Simulation summary

## Ru₂PtGa₄ (space group No. 139)
DFT (LDA) results
D(E) averaged from about 0.2 eV below to about 0.2 eV above EF: 0.460 states/eV per atom

## Pt₂Cu (space group No. 194)
AM05 results
D(E) averaged from about 0.2 eV below to about 0.2 eV above EF: 0.917 states/eV per atom

## Y2Ni2Te (space group P-6m2), +1% biaxial strain in the (0001) plane
revTPSS results
D(E) averaged from about 0.2 eV below to about 0.2 eV above EF: 1.187 states/eV per atom

## VCrC (space group No. 156), lattice fixed to that of HfCrC
hybrid DFT (HSE06) results
D(E) averaged from about 0.2 eV below to about 0.2 eV above EF: 0.694 states/eV per atom
mean Fermi velocity ⟨vF⟩: 3.166 10⁵ m/s

## SrPdAu4 (space group P-6m2)
HISS+SOC results
D(E) averaged from about 0.2 eV below to about 0.2 eV above EF: 0.247 states/eV per atom

## HfZrCGe (space group No. 187)
DFT (PBEsol) results
D(E) averaged from about 0.2 eV below to about 0.2 eV above EF: 0.341 states/eV per atom
G_VRH: 98.30 GPa
Young's modulus (Voigt–Reuss–Hill average): 244.9 GPa
elastic stiffness constant C11: 276.6 GPa
elastic stiffness constant C12: 86.80 GPa
elastic stiffness constant C13: 110.6 GPa

## CaTiIr (space group P4/nmm)
rev-vdW-DF2 results
D(E) averaged from about 0.2 eV below to about 0.2 eV above EF: 1.207 states/eV per atom

## Ta₃Pd (space group No. 223)
hybrid DFT (HSE06) results
D(E) averaged from about 0.2 eV below to about 0.2 eV above EF: 0.624 states/eV per atom